Calculated properties

1. Mo2Nb2Se5Te3 [P3m1]: r2SCAN+rVV10 ρ 6.840 g/cm3, avg. NN distance r_NN 2.619 Å, lattice constant a 3.469 Å, unit cell dimension c 26.91 Å, average distance from the Nb site to its 6 nearest neighbors 2.686 Å
2. mercury gallium aluminum selenide HgGaAlSe4 [I-4]: DFT (r2SCAN) ρ 5.563 g/cm3, avg. NN distance r_NN 2.445 Å, lattice constant a 5.805 Å, unit cell dimension c 10.86 Å, Se–neighbour distance averaged over the 3 closest atoms 2.500 Å
3. KLaIn2I5Cl [P1]: hybrid DFT (HSE06) ρ 3.736 g/cm3, avg. NN distance r_NN 3.140 Å, lattice constant a 8.521 Å, unit-cell edge length b 8.843 Å, unit cell dimension c 8.581 Å, mean distance between the La site and its first-shell neighbors 2.738 Å
4. Ga3AlGeO8 [Cm]: DFT (r2SCAN) ρ 5.288 g/cm3, avg. NN distance r_NN 1.845 Å, lattice constant a 12.06 Å, unit-cell edge length b 2.973 Å, unit cell dimension c 9.344 Å, ∠(a, c) of the conventional cell 125.1 degrees
5. InCdF3 [Pm-3m]: hybrid DFT (HSE06) ρ 5.338 g/cm3, avg. NN distance r_NN 2.412 Å, lattice constant a 4.455 Å, average distance from the Cd site to its 6 nearest neighbors 2.227 Å
6. MgGe2Zn4O7 [R3m]: DFT (r2SCAN) ρ 4.967 g/cm3, avg. NN distance r_NN 1.987 Å, lattice constant a 3.239 Å, unit cell dimension c 59.95 Å, average distance from the Ge site to its 4 nearest neighbors 2.226 Å
7. Mo2NiGa [F-43m]: DFT (r2SCAN) ρ 9.389 g/cm3, avg. NN distance r_NN 2.640 Å, lattice constant a 6.097 Å, average distance from the Mo site to its 8 nearest neighbors 2.640 Å
8. sodium iodate (NaIO3) [R3m]: DFT (r2SCAN) ρ 3.683 g/cm3, avg. NN distance r_NN 1.929 Å, lattice constant a 6.004 Å, average distance from the Na site to its 12 nearest neighbors 3.126 Å; vs experimental value: NaIO3 (Pnma): density 4.28 g/cm³
9. lead zinc telluride Pb3Zn2Te5 [I-4m2]: DFT (r2SCAN) ρ 5.947 g/cm3, avg. NN distance r_NN 2.866 Å, lattice constant a 4.583 Å, unit cell dimension c 36.96 Å, average distance from the Pb site to its 4 nearest neighbors 3.132 Å
10. Ti4AgC2Sb [P-6m2]: DFT (r2SCAN) ρ 6.357 g/cm3, avg. NN distance r_NN 2.327 Å, lattice constant a 3.136 Å, unit cell dimension c 13.65 Å, average distance from the Ag site to its 12 nearest neighbors 3.042 Å
11. Al2CN2O2 [P6_3/mmc]: DFT (r2SCAN) ρ 3.064 g/cm3, avg. NN distance r_NN 1.563 Å, lattice constant a 2.949 Å, unit cell dimension c 18.13 Å, average distance from the Al site to its 7 nearest neighbors 2.127 Å
12. HgBeSi2P4 [I-4]: DFT (r2SCAN) ρ 4.295 g/cm3, avg. NN distance r_NN 2.265 Å, lattice constant a 5.361 Å, unit cell dimension c 10.48 Å, average distance from the Hg site to its 4 nearest neighbors 2.495 Å